A (0 0 1) slab of TaMoN (tantalum molybdenum nitride) (P4/nmm, tetragonal) was studied in r²SCAN, where its adsorption energy of N by r2SCAN equals 1.35 eV.
Zr3GaC (Cmcm) was studied in r²SCAN, where its adsorption energy of N by r2SCAN equals -3.19 eV.
A (0 0 1) slab of Ta4VGe3 (tantalum vanadium germanide) (I4/mcm, tetragonal) (slab: large) was studied in r²SCAN, where its adsorption energy of N by r2SCAN equals -2.59 eV.
A (1 3 1) slab of Hf-Ta-Ga compound Hf3TaGa2 (Fmm2, orthorhombic) (slab: large) was studied in r²SCAN, where its adsorption energy of N by r2SCAN equals -3.22 eV.
Within r²SCAN, the (121) surface of Mn2Ga3 (P4/m) is found to have an adsorption energy of N by r2SCAN of 0.17 eV.
TiIrBe2 (Fm-3m) was studied in r²SCAN (remark: −3.36 eV and −2.60 eV on other faces), where its adsorption energy of N by r2SCAN equals -2.17 eV.
A (1 0 0) slab of YNi5Si3 (yttrium nickel silicide) (Pnma, orthorhombic) was studied in r²SCAN, where its adsorption energy of N by r2SCAN equals -1.48 eV.
A (10-12) slab of Mn-Fe-Co compound MnFe2Co3 (P-3m1, trigonal) (slab: large) was studied in r²SCAN, where its adsorption energy of N by r2SCAN equals -1.04 eV, its adsorption energy of O by r2SCAN equals -0.99 eV and its adsorption energy of N less that of O by r2SCAN equals -0.045 eV.
A (1 0 -1) slab of Hf-Zr-Co-In compound Hf2Zr2Co2In5 (P2/m, monoclinic) (slab: large) was studied in r²SCAN, where its adsorption energy of N by r2SCAN equals -1.25 eV.
A (1 1 6) slab of Sc-Hf-Ga compound ScHf2Ga3 (Imm2, orthorhombic) was studied in r²SCAN, where its adsorption energy of N by r2SCAN equals -2.16 eV.
A (10-10) slab of Hf3SnN2 (hafnium tin nitride) (P63/mmc, hexagonal) was studied in r²SCAN, where its adsorption energy of N by r2SCAN equals -1.25 eV.
Within r²SCAN, the (104) surface of Fe3Pt4Ag (P4/mmm) (slab: large) is found to have an adsorption energy of N by r2SCAN of 0.08 eV, an adsorption energy of O by r2SCAN of -0.29 eV and an adsorption energy of N less that of O by r2SCAN of 0.37 eV.
Within r²SCAN, a (0 0 1) slab of Fe-Al compound Fe7Al3 (P4/mmm, tetragonal) (slab: large) is found to have an adsorption energy of N by r2SCAN of -1.32 eV, an adsorption energy of O by r2SCAN of -0.95 eV and an adsorption energy of N less that of O by r2SCAN of -0.371 eV.